Simulation summary

Formula; Space group; Functional; Result
tetragonal Co1 Mn2 N1 Zn1; P4/mmm; r²SCAN with spin–orbit coupling; "orbital magnetic moment of manganese with spins along c 0.010 μ_B; Mn orbital moment for magnetization along the a axis 0.012 μ_B; Co orbital moment for magnetization along the a axis 0.047 μ_B"
WCo2Rh; Amm2; r²SCAN with spin–orbit coupling; "orbital magnetic moment of rhodium with spins along c 0.007 μ_B; orbital magnetic moment of rhodium with spins along the b axis 0.006 μ_B"
Ni4PtSn; P6/mmm; r²SCAN with spin–orbit coupling; "orbital magnetic moment of nickel with spins along c 0.030 μ_B; orbital magnetic moment of platinum with spins along c 0.045 μ_B; Ni orbital moment for magnetization along the a axis 0.028 μ_B; Pt orbital moment for magnetization along the a axis 0.031 μ_B"
tetragonal Fe1 Ga1 Ni1 V1; I4̄m2; r²SCAN with spin–orbit coupling; "orbital magnetic moment of iron with spins along c 0.027 μ_B; Fe orbital moment for magnetization along the a axis 0.029 μ_B"